| formula | system | functional | remark | transition level above valence band of Si0.5Ge0.5 (0/-1) [eV] | transition level above valence band of Si0.5Ge0.5 (0/-2) [eV] |
|---|---|---|---|---|---|
| O_i near the SiO₂/Si-strained Si₀.₅Ge₀.₅(001) interface | distance to interface 1 = 0.3 Å, in a-SiO₂, CN(Si) = 2 at q = 0, CN(Si) = 2 at q = -2 | HISS | one site in one model; one charge is only metastable; its rebonding leaves an atom further out short of a bond; the same calculation in HSE06 missed its lab check | 3.73 | 2.35 |